DFT results

Formula  Symmetry  Functional  Result
Cu2GeTeSe2  Imm2  DFT (r2SCAN)  bulk modulus 63 GPa
intermetallic YZn4Ga3  P4/mmm  DFT (r2SCAN)  interband ε2 (0.5 eV) 42; interband ε2 (0.75 eV) 39; interband ε2 (1 eV) 30; interband ε2 (1.25 eV) 25; interband ε2 (1.5 eV) 17; interband ε2 (2 eV) 21
SrCoZn11  C2/m  DFT (r2SCAN)  field gradient Vzz (Sr) 3.79 ×10²¹ V/m²; field gradient's asymmetry (Sr) 0.87; quadrupole coupling size (Sr) 27.9 MHz; highest NQR line (Sr) 4.36 MHz; field gradient Vzz (Co) 2.58 ×10²¹ V/m²; field gradient's asymmetry (Co) 0.04
Ga2Ge2O7  P21/c  hybrid DFT (HSE06)  calculated least direct gap 4.55 eV; calculated band gap with spin-orbit coupling 4.55 eV
intermetallic MoPd2Zn  P4/mmm  DFT (r2SCAN)  width of hyperbolic range 0.00 eV; mean interband ε2 from 800 to 2500 nm 64
PrPt2B2C  I4/mmm  DFT (r2SCAN)  permittivity at 633 nm (ε1) 4.7; permittivity at 633 nm (ε2) 12
thallium gallium molybdenum oxide TlGaMo2O8  P-3m1  DFT (r2SCAN)  electron density of states mass 9.4 m_e; effective density of conduction states at 300 K 7.2e+20 per cm³; distance to the next conduction band 0.04 eV; hole mass 2.8 m_e; hole density of states mass 5.7 m_e; effective density of valence states at 300 K 3.4e+20 per cm³
strontium tin silicide SrSnSi  C2/m  DFT (r2SCAN)  unscreened plasma energy of free electrons 1.66 eV; least unscreened plasma energy over polarisations 1.24 eV; lowest plasmon 12.68 eV; interband onset 0.32 eV; sunlight absorbed by an opaque piece 55 %; daylight through a 10 nm film 24 %